DFT results

* Sn3PbTe4 [Pm-3m]: r²SCAN+rVV10 Debye temperature from elastic constants 217.7 K
* MgHfP2 [R-3m], Ge substituting for P, 1 in 14: LDA density of states within about 0.4 eV of the Fermi energy 0.247 states/eV per atom